{"formula": "reactant complex of the gas-phase abstraction Ir(cod)Cp + CH3 → Ir(cyclo[CH2CH2CHCHCH2CHCHCH])Cp + CH4", "case": "doublet; cod: 1,5-cyclooctadiene", "xc": "ωB97M-V//ωB97X-D3(BJ)", "remark": "not checked against measurements", "H − H(separated reactants) at 298 K [kJ/mol]": -7.1}
{"formula": "reactant complex of the gas-phase abstraction Ru(Me-amd)2(CO)2 + OH → Ru(CH3NC(CH3)NCH2)(Me-amd)(CO)2 + H2O", "case": "doublet; Me-amd: N,N'-dimethylacetamidinate", "xc": "PBE0-D3(BJ)//ωB97X-D3(BJ)", "remark": "not checked against measurements", "H − H(separated reactants) at 298 K [kJ/mol]": -36.1}
{"formula": "reactant-side complex (gas-phase ligand exchange, VOCl3 + AlH(CH3)2 → VH(O)Cl2 + Al(CH3)2Cl)", "case": "multiplicity: singlet", "xc": "PBE0-D3(BJ)//ωB97X-D3(BJ)", "remark": "not checked against measurements", "H − H(separated reactants) at 298 K [kJ/mol]": -84.8}
{"formula": "the reactant complex of the gas-phase oxidative addition RuH2(PF3)3 + SiH2Cl2 → RuH2(SiH2Cl)Cl(PF3)3", "case": "singlet", "xc": "ωB97M-V//ωB97X-D3(BJ)", "remark": "not checked against measurements", "H − H(separated reactants) at 298 K [kJ/mol]": -118.6}
{"formula": "reactant complex of the gas-phase ligand exchange TiH(N(CH3)2)2Cl + SiH4 → TiH2(N(CH3)2)2 + SiH3Cl", "case": "multiplicity: singlet", "xc": "r2SCAN-D4//ωB97X-D3(BJ)", "remark": "not checked against measurements", "H − H(separated reactants) at 298 K [kJ/mol]": -4.6}
{"formula": "product complex of the gas-phase protolysis MoHCp(CO)3 + CH3OH → MoH(CH3O)(CO)3 + CpH", "case": "multiplicity: singlet", "xc": "PW6B95-D3(BJ)//ωB97X-D3(BJ)", "remark": "not checked against measurements", "H − H(separated reactants) at 298 K [kJ/mol]": 160.3}
{"formula": "the reactant complex of the gas-phase protolysis Ti(CH3)Cl3 + HN(CH3)2 → Ti(N(CH3)2)(CH3)Cl2 + HCl", "case": "singlet", "xc": "PW6B95-D3(BJ)//ωB97X-D3(BJ)", "remark": "not checked against measurements", "H − H(separated reactants) at 298 K [kJ/mol]": -68.2}
{"formula": "an intermediate of the gas-phase ligand exchange Ni(acac)2 + SiCl4 → Ni(acac)Cl + SiCl3OC(CH3)(CHC(CH3)(O))", "case": "triplet, with both the old and the new bonds; acac: acetylacetonate", "xc": "PBE0-D3(BJ)//ωB97X-D3(BJ)", "remark": "not checked against measurements; a ground state's spin is unsure", "H − H(separated reactants) at 298 K [kJ/mol]": -27.6}
{"formula": "complex formed between Hf(CH3O)4 and NH2 prior to the gas-phase abstraction yielding Hf(CH3O)3(HCHO) and NH3", "case": "calculated as a doublet", "xc": "ωB97M-V//ωB97X-D3(BJ)", "remark": "not checked against measurements", "H − H(separated reactants) at 298 K [kJ/mol]": -43.7}
{"formula": "reactant complex (RC) for PtF6 + CH3C(O)OH → Pt(CH3C(O)O)F5 + HF (protolysis, gas phase)", "case": "triplet state", "xc": "PW6B95-D3(BJ)//ωB97X-D3(BJ)", "remark": "not checked against measurements; strong spin-orbit coupling is left out", "H − H(separated reactants) at 298 K [kJ/mol]": -115.4}
{"formula": "intermediate of the gas-phase ligand exchange Ti(N(CH3)2)2Cl2 + AlH3 → TiH(N(CH3)2)2Cl + AlH2Cl", "case": "singlet state, old and new bonds both present", "xc": "PW6B95-D3(BJ)//ωB97X-D3(BJ)", "remark": "not checked against measurements", "H − H(separated reactants) at 298 K [kJ/mol]": -99.5}
{"formula": "intermediate of the gas-phase addition Ta((CH3)3CN)(N(CH3)2)3 + BCl3 → Ta(BCl2NC(CH3)3)(N(CH3)2)3Cl", "case": "singlet state, old and new bonds both present", "xc": "PBE0-D3(BJ)//ωB97X-D3(BJ)", "remark": "not checked against measurements", "H − H(separated reactants) at 298 K [kJ/mol]": -151.6}
{"formula": "product complex of the gas-phase protolysis Zr(N(CH3)2)4 + HCl → Zr(N(CH3)2)3Cl + HN(CH3)2", "case": "multiplicity: singlet", "xc": "r2SCAN-D4//ωB97X-D3(BJ)", "remark": "not checked against measurements", "H − H(separated reactants) at 298 K [kJ/mol]": -178.7}
{"formula": "reactant complex (RC) for In(CH3)3 + CH3CH(CH3)OH → In(CH3CH(CH3)O)(CH3)2 + CH4 (protolysis, gas phase)", "case": "multiplicity: singlet", "xc": "ωB97M-V//ωB97X-D3(BJ)", "remark": "not checked against measurements", "H − H(separated reactants) at 298 K [kJ/mol]": -53.2}
{"formula": "the reactant complex of the gas-phase insertion IrH(CO)4 + SiCl2 → Ir(SiHCl2)(CO)4", "case": "singlet", "xc": "ωB97M-V//ωB97X-D3(BJ)", "remark": "not checked against measurements", "H − H(separated reactants) at 298 K [kJ/mol]": -19.3}
{"formula": "product complex of the gas-phase protolysis Hf(N(CH3)2)4 + (CH3)3CNH2 → Hf((CH3)3CNH)(N(CH3)2)3 + HN(CH3)2", "case": "multiplicity: singlet", "xc": "ωB97M-V//ωB97X-D3(BJ)", "remark": "not checked against measurements", "H − H(separated reactants) at 298 K [kJ/mol]": -70.8}
{"formula": "the product complex of the gas-phase ligand exchange Ru(C2H5)Cp(CO)2 + TiCl4 → RuCpCl(CO)2 + Ti(C2H5)Cl3", "case": "singlet", "xc": "ωB97M-V//ωB97X-D3(BJ)", "remark": "not checked against measurements", "H − H(separated reactants) at 298 K [kJ/mol]": -3.4}
{"formula": "pre-reaction adduct of NiCl2 and HN(CH3)2 on the gas-phase protolysis path yielding Ni(N(CH3)2)Cl + HCl", "case": "triplet state", "xc": "PW6B95-D3(BJ)//ωB97X-D3(BJ)", "remark": "not checked against measurements", "H − H(separated reactants) at 298 K [kJ/mol]": -136.3}
{"formula": "the reactant complex of the gas-phase protolysis MoHCp(CO)3 + HCOOH → MoH(HCOO)(CO)3 + CpH", "case": "singlet", "xc": "PW6B95-D3(BJ)//ωB97X-D3(BJ)", "remark": "not checked against measurements", "H − H(separated reactants) at 298 K [kJ/mol]": -19.3}
{"formula": "reactant complex of the gas-phase oxidative addition Ru(chd)(CO)2 + H2S → RuH(chd)(SH)(CO)2", "case": "singlet; chd: 1,3-cyclohexadiene", "xc": "r2SCAN-D4//ωB97X-D3(BJ)", "remark": "not checked against measurements", "H − H(separated reactants) at 298 K [kJ/mol]": -88.2}
{"formula": "the product complex of the gas-phase protolysis MnCp2 + HBr → MnCpBr + CpH", "case": "sextet", "xc": "r2SCAN-D4//ωB97X-D3(BJ)", "remark": "not checked against measurements; a ground state's spin is unsure", "H − H(separated reactants) at 298 K [kJ/mol]": -100.4}
{"formula": "reactant complex (RC) of the protolysis RhCl(CO)2(g) + CH3SH(g) → Rh(CH3S)(CO)2(g) + HCl(g)", "case": "multiplicity: singlet", "xc": "PBE0-D3(BJ)//ωB97X-D3(BJ)", "remark": "not checked against measurements", "H − H(separated reactants) at 298 K [kJ/mol]": -134.1}
{"formula": "oxidative-addition intermediate in the homogeneous gas reaction between Ru(CH2CHCH2)2 and Si2H6 that produces Ru(CH2CHCH2)2(SiH3)2", "case": "singlet state, old and new bonds both present", "xc": "PW6B95-D3(BJ)//ωB97X-D3(BJ)", "remark": "not checked against measurements", "H − H(separated reactants) at 298 K [kJ/mol]": -173.4}
{"formula": "reactant complex (RC) of the protolysis MoCl4(g) + CH3SH(g) → Mo(CH3S)Cl3(g) + HCl(g)", "case": "triplet state", "xc": "r2SCAN-D4//ωB97X-D3(BJ)", "remark": "not checked against measurements", "H − H(separated reactants) at 298 K [kJ/mol]": -70.2}
{"formula": "reactant-side complex (gas-phase ligand exchange, Sn(CH3)2Cl2 + Al(CH3)3 → Sn(CH3)3Cl + Al(CH3)2Cl)", "case": "multiplicity: singlet", "xc": "r2SCAN-D4//ωB97X-D3(BJ)", "remark": "not checked against measurements", "H − H(separated reactants) at 298 K [kJ/mol]": -44.4}
{"formula": "the reactant complex of the gas-phase ligand exchange ScH2Cl + AlH3 → ScH3 + AlH2Cl", "case": "singlet", "xc": "PBE0-D3(BJ)//ωB97X-D3(BJ)", "remark": "not checked against measurements", "H − H(separated reactants) at 298 K [kJ/mol]": -192.7}
{"formula": "the reactant complex of the gas-phase reaction Ru(cyclo[CHCHCHCHN])(EtCp) + Si(NH2)4 → Ru(cyclo[CHCHCHCHN])(NH2) + Si(NH2)3(cyclo[C(CH2CH3)CHCHCHCH])", "case": "singlet; second reactant: a molecular model of an amino group; surface modeled: silicon nitride", "xc": "PW6B95-D3(BJ)//ωB97X-D3(BJ)", "remark": "not checked against measurements", "H − H(separated reactants) at 298 K [kJ/mol]": -26.8}
{"formula": "the reactant complex of the gas-phase protolysis YCl3 + HCOOH → Y(HCOO)Cl2 + HCl", "case": "singlet", "xc": "ωB97M-V//ωB97X-D3(BJ)", "remark": "not checked against measurements", "H − H(separated reactants) at 298 K [kJ/mol]": -150.2}
{"formula": "the reactant complex of the gas-phase ligand exchange Al(C2H5)(CH3)Cl + Zn(C2H5)2 → Al(C2H5)2Cl + Zn(C2H5)(CH3)", "case": "singlet", "xc": "r2SCAN-D4//ωB97X-D3(BJ)", "remark": "not checked against measurements", "H − H(separated reactants) at 298 K [kJ/mol]": -75.9}
{"formula": "reactant-side complex (gas-phase ligand exchange, SnCl2 + SiH(CH3)3 → SnHCl + SiCl(CH3)3)", "case": "multiplicity: singlet", "xc": "ωB97M-V//ωB97X-D3(BJ)", "remark": "not checked against measurements", "H − H(separated reactants) at 298 K [kJ/mol]": -35.3}
{"formula": "the reactant complex of the gas-phase protolysis Hf(N(CH3)2)3Cp + N2H4 → Hf(N(CH3)2)3(NH2NH) + CpH", "case": "singlet", "xc": "PBE0-D3(BJ)//ωB97X-D3(BJ)", "remark": "not checked against measurements", "H − H(separated reactants) at 298 K [kJ/mol]": -35.8}
{"formula": "reactant complex (RC) of the protolysis Ta(NH2)2F3(g) + NH3(g) → Ta(NH2)3F2(g) + HF(g)", "case": "multiplicity: singlet", "xc": "PW6B95-D3(BJ)//ωB97X-D3(BJ)", "remark": "not checked against measurements", "H − H(separated reactants) at 298 K [kJ/mol]": -82.3}